DFT results

Formula; Case; Functional; Remark; Result
bare Ir(111); "reaction BuSH → SBu* + H* (by S-H scission; BuSH = butanethiol), 1.02 nm² cell"; r2SCAN+rVV10; -; "Bader charge of the reacting S atom at the transition state -0.04 e; Bader charge of the reacting H atom at the transition state 0.06 e"
a-Si3N4 surface bearing 4.3 NH2 groups and 4.3 NH groups per nm²; "reaction [C2H4S2]H* + MoCl5 → [C2H4S2]MoCl4* + HCl at a full inhibitor layer of 1,2-ethanedithiol (bound by ethanedithiol + NH2* → C2H5S2* + NH3; 3.4 per nm²), less one molecule per cell,, surface cell area 1.16 nm²"; r2SCAN+rVV10; "one patch of a glass that a learned potential made; the reference layer relaxed to a lower form; the slab has a lower form"; "Bader charge of the reacting S atom at the transition state -0.32 e; Bader charge of the reacting H atom at the transition state 0.33 e; Bader charge of the reacting Mo atom at the transition state 1.97 e; Bader charge of the reacting Cl atom at the transition state -0.47 e"
clean TiN(100); reaction thiophene → C4H4S* (with its ring open), surface cell area 1.16 nm²; r2SCAN+rVV10; -; "Bader charge of the reacting S atom at the transition state -0.27 e; Bader charge of the reacting C atom at the transition state -0.32 e"
Cu(100), with half a layer of Cl in fourfold hollows (c(2×2)); "reaction BuSH → SBu* + H* (by S-H scission, on the surface's metal atoms; BuSH = butanethiol), surface cell area 1.01 nm²"; r2SCAN+rVV10; other bonds change too; "Bader charge of the reacting S atom at the transition state -0.26 e; Bader charge of the reacting H atom at the transition state -0.04 e"
bare (0001) face of ruthenium; "reaction EtSH → SEt* + H* (by S-H scission; EtSH = ethanethiol), surface cell area 1.01 nm²"; r2SCAN+rVV10; -; "Bader charge of the reacting S atom at the transition state -0.15 e; Bader charge of the reacting H atom at the transition state -0.03 e"
bare (0001) face of cobalt; "reaction C4H9S* + H2O → BuSH + OH* at a full inhibitor layer of butanethiol (bound by BuSH → C4H9S* + ½ H2; 6.1 per nm²), surface cell area 1.47 nm²"; r2SCAN+rVV10; -; "Bader charge of the reacting S atom at the transition state -0.40 e; Bader charge of the reacting O atom at the transition state -1.17 e; Bader charge of the reacting H atom at the transition state 0.34 e"
bare (110) face of molybdenum; reaction CF3C2H4SH → C3H4F3S* + H* (by S-H scission), surface cell area 1.12 nm²; r2SCAN+rVV10; -; "Bader charge of the reacting S atom at the transition state -0.36 e; Bader charge of the reacting H atom at the transition state -0.05 e"
Re(0001) at zero adsorbate coverage; etch step SF6(g) → 3 F (each on 1 Re) + SF3 (near the surface, with no covalent bond to it), where the SF3 is held as a cation (SF6 breaking its S-F bond), 1.05 nm² supercell; r2SCAN+rVV10; -; "Bader charge of the reacting S atom at the transition state 3.46 e; Bader charge of the reacting F atom at the transition state -0.62 e"